Computed values

When TaMoN2 (space group P-3m1) is calculated with PET-OMAD-S (machine-learned potential), the compression modulus is 335 GPa. We ran PBE+D3(BJ) on ZrSnS2Se2 (space group No. 6) and found that its ΔHf is -0.93 eV atom⁻¹. When Cs5KZnSe4 (space group No. 9) is calculated with PET-OMat-S (machine-learned potential), the ΔHf is -1.06 eV atom⁻¹. When the CuPt-ordered InGaSb2(11-20) surface (space group No. 160) (slab thickness = 4.5 Å) is calculated with PBEsol, the IP is 4.84 eV. We ran r2SCAN on the SnSiO4(100) surface (space group No. 5) (slab thickness = 9.9 Å) and found that its electron affinity χ is 7.11 eV. When a (010) film of TiGeSi (about 9 Å thick (on the ordered crystal's own axes), with V for the outermost Ge) is calculated with PBEsol, the E_vac − EF is 4.32 eV. When PtPdSi (space group No. 119) is calculated with PBEsol, the lowest zone-center optical phonon frequency (negative if imaginary) is 177.1 cm⁻¹. When the neutral point defect V_Hf (next to 1 C and 5 N) in Hf4CN3 (space group No. 65) (32-atom supercell, referenced to the pure elements) is calculated with LDA (remark: doubtful: it includes the strain energy of another functional's geometry), the formation enthalpy is 3.91 eV. When Al2B12CN13 (space group P1) (middle pair) is calculated with MACE-MPA-0 (machine-learned potential) (remark: doubtful: it includes the strain energy of another functional's geometry), the pairwise interaction energy ΔE_int (positive = repulsive) is -0.949 eV. We ran MS2 on the point defect Au_Cu in Cu2Al3 (space group No. 164) (on 1 of 12 sublattice sites) and found that its DOS within ~0.4 eV of EF is 0.265 states/eV per atom. We ran r²SCAN+D3(BJ) on HfZr2S2Se2Te2 (space group C2) and found that its average distance from Hf to its 6 nearest neighbors is 2.701 Å and its average distance from Zr to its 6 nearest neighbors is 2.718 Å. We ran LDA on the α-vanadium(V) oxide(010) surface (slab thickness = 11.7 Å) (remark: doubtful: it includes the strain energy of another functional's geometry) and found that its surface energy σ is 0.92 J/m^2. When Bi substituting for Si in PbSiGe2 (space group P-4m2) (1 in 8) is calculated with LDA, the DOS within ~0.4 eV of EF is 0.179 states/eV per atom. We ran PBE+D3(BJ) on NbW3Se8 (space group No. 25) and found that its DOS within ~0.4 eV of EF is 0.266 states/eV per atom. When Al6PSb4As (space group Pm) is calculated with PBEsol, the conduction-band effective mass is 0.16 m_e. We ran PBEsol on the point defect Sb_Ge (site 1 of 2) in GeSi2N4 (space group No. 6) (on 1 of 4 sublattice sites) and found that its total spin magnetic moment of the cell is 0.999 Bohr magnetons and its maximum local spin moment is 0.190 Bohr magnetons. We ran GFN1-xTB (tight binding) on the point defect Sn_Si in β-silicon carbide (on 1 of 16 sublattice sites) and found that its computed largest energy gap near the Fermi level is 1.936 eV and its computed E_gap (HOMO-LUMO) is 1.936 eV. Experimentally, undoped SiC (3C, F-43m) has a band gap of 2.2 eV (bulk). We ran PBE on the hcp ruthenium(10-10) surface (slab thickness = 11.8 Å) and found that its DOS within ~0.2 eV of EF is 1.188 states/eV per atom. When Y3Pd4 (space group No. 148) is calculated with AM05, the DOS within ~0.4 eV of EF is 0.526 states/eV per atom. We ran r²SCAN+rVV10 on the point defect Se_Bi (site 2 of 2) in YScPt2Bi2 (space group No. 115) (on 1 of 8 sublattice sites) and found that its computed E_gap (HOMO-LUMO) is 0.000 eV. When Ge substituting for P (next to 2 B) in GaB2P3 (space group I-4m2) (1 in 15) is calculated with LDA (remark: doubtful: it includes the strain energy of another functional's geometry), the energy of substitution is 1.16 eV. When the Mg2PdZn(110) surface (space group No. 123) (slab thickness = 4.5 Å) is calculated with PBEsol, the DOS within ~0.2 eV of EF is 0.482 states/eV per atom. When Si16C15N (space group No. 217) is calculated with PBEsol, the cell length a is 8.693 Å. We ran PBE on Ta5NbC6 (space group No. 12) and found that its ΔHf is -0.66 eV atom⁻¹.